DFT results

| crystal | symmetry | functional | near-Fermi-level density of states (DOS, window half-width ≈ 0.2 eV) [states/eV per atom] | average Fermi velocity [10⁵ m/s] |
|---|---|---|---|---|
| Cu | Fm-3m, No. 225 | GGA-PBEsol | 0.298 | 10.93 |